Calculated properties

* C6H10Cl4N4Pt (P-1, #2), under 0.5 GPa: r2SCAN+rVV10 (remark: doubtful) hole mass (harmonic mean over directions) 3.982 m_e
* ordered YSc0.5In0.5N2 (I-4m2, #119): TPSS (remark: doubtful: it includes the strain energy of another functional's geometry) energy of formation -1.3 eV/atom
* Mn3Nb2Ru3 (Cmmm, #65): r2SCAN net moment 1.4 μB/atom
* Pd3Ni3Ag2AuSn6 (R3): HSE06 volume 18 Å³/atom